First-principles data

With r2SCAN+rVV10, we obtain for the reaction O-SnMe3* + H2O → O-SnMe2(OH)* + CH4 (co-reactant's ligand exchange; following O-H* + SnMe4 → O-SnMe3* + CH4; the grafted Sn is bonded to one O of the surface) on hydroxylated (0001) surface of wurtzite-type ZnO, bearing 5.6 bridging OH groups per square nanometre (lateral cell area of 1.08 nm²) (remark: the polar slab has an unscreened field; the saddle covers only a later part of the step) a qB(reacting Sn, TS) of 2.01 e and a qB(reacting C, TS) of -0.42 e.
With r2SCAN+rVV10, we obtain for the ligand transfer O* + TiF4 → O-TiF3* + F*, which hands F to a top Sn atom (originally bonded to 5 O) on bare r-SnO2(110) (r = rutile) (A = 1.29 nm² per surface cell) (remark: sensitive to the slab's thickness; the saddle may be that of another motion) a Bader atomic charge of the reacting tin atom in the transition-state structure of 2.65 e, a Bader atomic charge of the reacting oxygen atom in the transition-state structure of -1.24 e, a Bader atomic charge of the reacting titanium atom in the transition-state structure of 2.40 e and a Bader atomic charge of the reacting fluorine atom in the transition-state structure of -0.74 e.
With r2SCAN+rVV10, we obtain for the reaction O-SnCl3* + H2O → O-SnCl2(OH)* + HCl (co-reactant's ligand exchange; following O-H* + SnCl4 → O-SnCl3* + HCl; the grafted Sn is bonded to one O of the surface) on (101)-oriented alpha-cristobalite SiO2 with a silanol number of 4.9 OH/nm2 (all single silanols) (lateral cell size 1.63 nm²) (remark: charges from the smooth valence density) a net charge on the reacting Sn atom from Bader analysis of the transition state of 2.26 e and a net charge on the reacting Cl atom from Bader analysis of the transition state of -0.50 e.